- NdRhZn (#62): r²SCAN density ρ 8.72 g/cm³, formation energy with respect to competing phases -27 meV per atom, total density of states (TDOS) at E_F 0.47 per eV per atom
- K₆Na₃AlSb₄ (#194): r2SCAN+rVV10 density ρ 2.93 g/cm³, formation energy with respect to competing phases -9 meV per atom, cohesion energy 2.31 eV per atom
- Hf3Zn5 (Cmcm): r²SCAN density ρ 10.64 g/cm³, formation energy with respect to competing phases 37 meV per atom, cohesion energy 3.55 eV per atom, total density of states (TDOS) at E_F 0.51 per eV per atom
- FeNbTe3 (P21/m): r²SCAN density ρ 6.23 g/cm³, formation energy with respect to competing phases 4 meV per atom, cohesion energy 3.96 eV per atom